DFT results

Calculations on Ga5 Sr2 Zn3 [Ibam, #72] with r2SCAN meta-GGA (remark: metallic, and in good metals electrons carry most of the heat) yield a bulk over shear modulus of 1.55, a longitudinal sound speed of 4.33 km/s, a transverse sound speed of 2.55 km/s, a mean sound speed of 2.83 km/s, a Debye temperature of 309 K and a minimum lattice thermal conductivity of 0.71 W/(m K).